When CoP2 (P21/c) is calculated with r2SCAN, the band gap pressure coefficient is 4.0 meV/GPa, the calculated V(dE_g/dV) is -0.70 eV, the calculated rate of change of the minimum vertical gap with the natural logarithm of volume is -0.21 eV and the incompressibility K is 174 GPa.